DFT results

Calculations on a slab cut parallel to the (110) plane of CuNiCoTi (about 8 Å thick, with molybdenum in place of the outermost copper) with HISS yield an electronic density of states near the Fermi level (within about 0.2 eV) of 0.472 states/eV per atom. With SG4, we obtain for a (001)-oriented CoZrSi surface (space group Pnma, #62) (7.0-Å-thick slab) an electronic density of states near the Fermi level (within about 0.2 eV) of 1.012 states/eV per atom. Calculations on a (110)-oriented AlZn5Ag4 surface (space group P4/mmm, #123) (7.9-Å-thick slab) with DFT-PBEsol yield an electronic density of states near the Fermi level (within about 0.2 eV) of 0.344 states/eV per atom. Calculations on the (100) surface of Au3InGaSb (space group P21/m) (7.7 Å film) with HSEsol (remark: doubtful) yield an electronic density of states near the Fermi level (within about 0.2 eV) of 0.274 states/eV per atom. Calculations on the (101) surface of CaLa4Zn5 (space group P4/mmm) (10.8 Å film) with EV93 (remark: doubtful) yield an electronic density of states near the Fermi level (within about 0.2 eV) of 1.002 states/eV per atom. With DFT-r2SCAN, we obtain for a (11-20) film of CsPtF6 (about 8 Å thick (on the ordered crystal's own axes)) an electronic density of states near the Fermi level (within about 0.2 eV) of 1.792 states/eV per atom. With HSE12, we obtain for a (11-20)-oriented Pd2Co5Fe surface (space group P3m1, #156) (6.4-Å-thick slab) (remark: doubtful: the cells may be in different spin or electronic states, so their differences needn't come from the stated change) an electronic density of states near the Fermi level (within about 0.2 eV) of 0.146 states/eV per atom, a near-E_F spin polarization of 20.51 % and a highest spin magnetic moment among all atomic sites of 3.413 Bohr magnetons. Calculations on a two-dimensional crystal of PtTaSe5 (space group Cmcm, #63) (1-layer) with MS-B86bl (remark: doubtful) yield an electronic density of states near the Fermi level (within about 0.2 eV) of 0.219 states/eV per atom. Calculations on the (11-20) surface of Ru2Co3Ni (space group P3m1) (5.2 Å film) with DFT-PBEsol yield an electronic density of states near the Fermi level (within about 0.2 eV) of 1.438 states/eV per atom, a near-E_F spin polarization of -39.19 % and a highest spin magnetic moment among all atomic sites of 1.909 Bohr magnetons. With r²SCAN+rVV10, we obtain for CrAg2Br6 (space group R-3, #148) an electronic density of states near the Fermi level (within about 0.2 eV) of 0.775 states/eV per atom, a near-E_F spin polarization of 57.72 % and a highest spin magnetic moment among all atomic sites of 3.039 Bohr magnetons. With DFT-r2SCAN, we obtain for SnCu3 (space group I4/mmm, #139) an electronic density of states near the Fermi level (within about 0.2 eV) of 0.225 states/eV per atom and an average v_F of 10.26 10⁵ m/s. With DFT-HSE06, we obtain for the (010) surface of Fe11Si (space group Cmmm) (11.8 Å film) an electronic density of states near the Fermi level (within about 0.2 eV) of 0.398 states/eV per atom, a near-E_F spin polarization of -49.61 % and a highest spin magnetic moment among all atomic sites of 3.143 Bohr magnetons.